Calculated properties

Compound, Symmetry, System, Functional, Remark, Result
O₆PbY₂Zr, "I4̄2m, tetragonal", -, SevenNet-l3i5 (machine-learned potential), -, cell volume per atom 15 Å³/atom
Cd₂SeTe, "P3m1, trigonal", -1.5% biaxial strain in the (0001) plane, DFT-PBE, -, unit-cell parameter a 4.450 Å; length of lattice vector c 7.481 Å; density 5.584 g/cm³; average nearest-neighbor distance ⟨dNN⟩ 2.712 Å; shortest bond length from Cd to its first coordination sphere 2.672 Å; maximum first-shell bond length around cadmium 2.851 Å
W4S7Se, P3m1, +2.4% uniaxial strain along [1-100], GFN1-xTB (tight binding), -, ΔE vs. the undeformed cell 5.661 meV atom⁻¹; longitudinal stress in uniaxial tension (+) or compression (−) 4.282 GPa
WMoN2, P3m1, +2% biaxial strain in the (0001) plane, DFT (r2SCAN), -, unit-cell parameter a 2.905 Å; length of lattice vector c 22.75 Å; density 12.30 g/cm³; average nearest-neighbor distance ⟨dNN⟩ 2.174 Å; shortest bond length from N to its first coordination sphere 2.140 Å; maximum first-shell bond length around nitrogen 2.269 Å
BiTeCl (bismuth tellurochloride), "P6₃mc, hexagonal", -, PBE+D3(BJ), doubtful, ε(0) 24
Ir₂O₇Sr₃, "Ccce, orthorhombic", "+2% uniaxial strain along [100], other dimensions held", DFT-PBEsol, -, ΔE vs. the undeformed cell 3.197 meV atom⁻¹; longitudinal stress in uniaxial tension (+) or compression (−) 3.908 GPa
GeSe₄Sn, -, "2D sheet, +2.4% biaxial strain in its plane", DFT-PBE, -, ionization energy 6.0 eV
Ba₄O₁₅SrV₅, "P1, triclinic", -, PBE+U, -, cell volume per atom 13 Å³/atom
Br₂CdP₂Y₂, "R3m, rhombohedral", -, PET-OMat-S (machine-learned potential), -, formation energy from the elements -1.2 eV/atom
Co₃Fe₂Ni₆Pt, "Pm, monoclinic", "+2% biaxial strain in the (010) plane, other dimensions held", DFT-PBEsol, -, calculated bandgap energy 0.0 eV
Hf₂N₄Zr, "R3m, rhombohedral", -, rev-vdW-DF2, doubtful: it includes the strain energy of another functional's geometry, formation energy from the elements -1.8 eV/atom
NbO₆Sr₂Ti, "P4/mmm, tetragonal", -, DFT-PBE, -, cell volume per atom 13 Å³/atom
δ-MoN, P63mc, "+1% biaxial strain in the (0001) plane, other dimensions held", DFT (r2SCAN), -, electronic density of states near the Fermi level (within about 0.4 eV) 0.382 states/eV per atom
Ca₃SeSi, "Imma, orthorhombic", -, MACE-MPA-0+D3(BJ) (machine-learned potential), -, wavenumber of the lowest-lying optical phonon at the Brillouin zone centre (negative if imaginary) -55.70 cm^-1
As₅GaIn₅N, "P3m1, trigonal", -, rev-vdW-DF2, -, electronic density of states near the Fermi level (within about 0.4 eV) 0.117 states/eV per atom
Mg2Co3Ni3C2, P4mm, -, DFT (r2SCAN), doubtful: it includes the strain energy of another functional's geometry, relative energy E_rel (reference: P4̄m2 ordering) -8.230 meV atom⁻¹